## NpSe2I12 [R-3m]
r²SCAN+rVV10 results
ΔHf: -0.33 eV/atom

## BaCa5Mg4 [P4/mmm]
DFT-r2SCAN results
ΔHf: -0.05 eV/atom

## monoclinic Mg2Mn3VS8 [C2/m]
DFT-r2SCAN results
ΔHf: -1.14 eV/atom

## hexagonal RbMo3Se3 [P6_3/m]
DFT-r2SCAN results
ΔHf: -0.85 eV/atom

## orthorhombic BaNiGa2 [Cmcm]
DFT-r2SCAN results
ΔHf: -0.47 eV/atom

## monoclinic CsCr5Te8 [C2/m]
r²SCAN+rVV10 results
ΔHf: -0.59 eV/atom

## rhombohedral Li2Ni3SbO8 [R-3]
r²SCAN+U results
ΔHf: -1.48 eV/atom

## orthorhombic Hf3Ti2Zn [Cmmm]
DFT-r2SCAN results
ΔHf: -0.02 eV/atom

## RaPb2S3 [Immm]
r²SCAN+rVV10 results
ΔHf: -1.18 eV/atom

## CuAuGa2S4 [I-4]
DFT-r2SCAN results
ΔHf: -0.57 eV/atom

## rhombohedral ordered MnCo2Ge0.25Si0.75 [R-3m]
DFT-r2SCAN results
ΔHf: -0.43 eV/atom

## Hf2Rh5Sn [Pbam]
DFT-r2SCAN results
ΔHf: -0.92 eV/atom

## hexagonal MgAu2Al [P6_3/mmc]
DFT-r2SCAN results
ΔHf: -0.53 eV/atom

## Sc2MnZn16 [R3m]
DFT-r2SCAN results
ΔHf: -0.20 eV/atom

## triclinic K4Ta2S11 [P-1]
r²SCAN+rVV10 results
ΔHf: -1.10 eV/atom

## tetragonal Ca5Au2N4 [P4/ncc]
DFT-r2SCAN results
ΔHf: -0.82 eV/atom

## hexagonal Y3Co7B2 [P6_3/mmc]
DFT-r2SCAN results
ΔHf: -0.21 eV/atom

## orthorhombic La6Pt4Bi [Cmcm]
DFT-r2SCAN results
ΔHf: -1.16 eV/atom

## monoclinic Ag2CuCoF6 [P2_1/c]
r²SCAN+U results
ΔHf: -1.73 eV/atom

## tetragonal Co2MoGa [P4/mmm]
DFT-r2SCAN results
ΔHf: -0.06 eV/atom

## Hf2Co2Ag [P4/mbm]
DFT-r2SCAN results
ΔHf: -0.17 eV/atom

## orthorhombic NaFeBr3 [Ama2]
r²SCAN+U+rVV10 results
ΔHf: -1.15 eV/atom

## tetragonal Ti2FeRu [P4/mmm]
DFT-r2SCAN results
ΔHf: -0.52 eV/atom

## tetragonal Ba2Sr2In2N [I4_1/amd]
DFT-r2SCAN results
ΔHf: -0.59 eV/atom

## monoclinic GAB [C2]
DFT-r2SCAN results
ΔHf: -3.07 eV/atom

## monoclinic CsBePaSe4 [P2_1/m]
r²SCAN+rVV10 results
ΔHf: -1.41 eV/atom

## Sc2Ni12Ge7 [P-6]
DFT-r2SCAN results
ΔHf: -0.45 eV/atom

## Rb3ScPu2Te6 [C2/m]
r²SCAN+rVV10 results
ΔHf: -1.45 eV/atom

## orthorhombic CaNiPd [Imma]
DFT-r2SCAN results
ΔHf: -0.43 eV/atom

## orthorhombic Ca6GaGe2 [Immm]
DFT-r2SCAN results
ΔHf: -0.52 eV/atom

## monoclinic C10H17NO6 [P2_1]
r²SCAN+rVV10 results
ΔHf: -0.44 eV/atom

## monoclinic NiGa2Cl8 [C2/c]
r²SCAN+U+rVV10 results
ΔHf: -1.23 eV/atom